In experiments on unstrained TiO2 (anatase, I41/amd), the band gap is 3.2 eV. When ramsdellite TiO2 (space group #62) (uniaxially strained by +3% along [010], zero transverse strain) is calculated with DD-r2SCANH, the calculated band gap is 4.4 eV.